DFT results

TiSn3S8, sheet
functional: DFT (PBEsol)
electron affinity: 5.97 eV

OSn, free-standing 2D crystal
functional: DFT (PBE)
electron affinity: 2.36 eV

AsP, free-standing 2D crystal, in-plane strain: -0.75%, biaxial
functional: PBE+D3
electron affinity: 3.94 eV

O2PbSn, free-standing 2D crystal, in-plane strain: +3.2%, biaxial
functional: DFT (LDA)
electron affinity: 2.77 eV

ordered WSe1.5S0.5, free-standing 2D crystal
functional: DFT (LDA)
remark: doubtful
electron affinity: 3.93 eV

HfS8Sn3, free-standing 2D crystal
functional: DFT (r2SCAN)
electron affinity: 5.77 eV

PtSSe, free-standing 2D crystal, in-plane strain: -1.5%, biaxial
functional: BLYP
electron affinity: 4.12 eV

ordered Hf0.5Zr0.5S2, free-standing 2D crystal, in-plane strain: +2%, biaxial
functional: DFT (LDA)
electron affinity: 5.42 eV

OPb, free-standing 2D crystal, uniaxial strain ε_xx = +1%, x ∥ shortest lattice vector
functional: rev-vdW-DF2
electron affinity: 2.14 eV

Br2Cd, free-standing 2D crystal, cell parameters taken from CdCl2
functional: revPBE+D3(BJ)
electron affinity: 3.45 eV

GaTe, sheet
functional: DFT (PBE)
electron affinity: 3.88 eV

Ge2SeSn2Te3, free-standing 2D crystal, in-plane strain: +1.6%, biaxial
functional: DFT (LDA)
remark: doubtful
electron affinity: 3.99 eV

S3Sb2, free-standing 2D crystal
functional: r2SCAN+rVV10
electron affinity: 5.17 eV

TiPt2S2Se4, sheet, -2% uniaxial strain along a shortest lattice vector
functional: DFT (LDA)
remark: doubtful
electron affinity: 5.19 eV

PSbSe2Te, free-standing 2D crystal
functional: rev-vdW-DF2
remark: doubtful
electron affinity: 4.81 eV

BiGe2Sb3Te8, free-standing 2D crystal, in-plane strain: +0.75%, biaxial
functional: PBE0@PBE
remark: doubtful
electron affinity: 3.92 eV

GaIn5S6, free-standing 2D crystal, cell parameters taken from In5GaSe6
functional: DFT (PBEsol)
remark: doubtful
electron affinity: 4.91 eV

As2Se3, free-standing 2D crystal
functional: DFT (PBEsol)
electron affinity: 4.44 eV

ScSbSTe2, sheet
functional: DFT (PBE)
remark: doubtful
electron affinity: 4.50 eV

Pt2S2SeSnTe3, free-standing 2D crystal, uniaxial strain ε_xx = +2.4%, x ∥ shortest lattice vector
functional: r2SCAN+rVV10
remark: doubtful
electron affinity: 4.21 eV

GeP, free-standing 2D crystal, in-plane strain: +0.75%, biaxial
functional: DFT (LDA)
electron affinity: 4.26 eV

BiCdSbTe4, free-standing 2D crystal
functional: DFT (PBE)
electron affinity: 4.33 eV

As2Br2HfTi, free-standing 2D crystal
functional: DFT (LDA)
remark: doubtful
electron affinity: 4.21 eV

GaGe2S5Sb, free-standing 2D crystal
functional: DFT (PBE)
remark: doubtful
electron affinity: 4.48 eV